- B2H6 adsorbed on α-cristobalite SiO2(101) with 4.9 Si-CH3 per nm², coverage 0.61 per nm², intact: RPBE-D3//r2SCAN+rVV10 (remark: not checked against measurements) E_ad (negative values indicate attraction to the surface) -0.26 eV
- In-Ga-Zn oxide (amorphous, 2:1:2 metal atomic ratio), O atom (bonded to 2 In, 1 Ga and 1 Zn; 2.69 Å from the defect) at interstitial H (charge +1; as a hydroxyl; nearest metals Ga at 2.3 Å, Zn at 2.5 Å, In at 2.5 Å, Ga at 2.6 Å and Zn at 2.9 Å): r2SCAN (remark: such values missed their lab check; a learned potential made the glass) ¹⁷O NMR quadrupolar coupling parameter C_Q 2.53 MHz, quadrupolar asymmetry parameter η_Q 0.62